Calculated properties

* Bi4Ge3O12 in I-43d, N on O's site: HSE06 E(0/+) - E$_{VBM}$ 0.71 eV, E$_{CBM}$ - E(0/+) 4.24 eV, E(-/0) - E$_{VBM}$ 1.66 eV, E$_{CBM}$ - E(-/0) 3.30 eV
* Hf2N2S in Immm, S vacancy: HSE06 (remark: further charges may be stable) E(+/2+) - E$_{VBM}$ 1.41 eV, E$_{CBM}$ - E(+/2+) 1.79 eV, E(0/+) - E$_{VBM}$ 1.99 eV, E$_{CBM}$ - E(0/+) 1.21 eV, E(-/0) - E$_{VBM}$ 2.93 eV, E$_{CBM}$ - E(-/0) 0.27 eV
* BeSiAsP in I212121, O on As's site: HSE06 E(0/+) - E$_{VBM}$ 1.11 eV, E$_{CBM}$ - E(0/+) 0.42 eV, E(-/0) - E$_{VBM}$ 1.11 eV, E$_{CBM}$ - E(-/0) 0.41 eV
* monoclinic barium orthotitanate, vacancy on the Ti sublattice: HSE06 E(3+/4+) - E$_{VBM}$ 0.44 eV, E$_{CBM}$ - E(3+/4+) 5.32 eV, E(2+/3+) - E$_{VBM}$ 0.68 eV, E$_{CBM}$ - E(2+/3+) 5.09 eV, E(+/2+) - E$_{VBM}$ 1.61 eV, E$_{CBM}$ - E(+/2+) 4.16 eV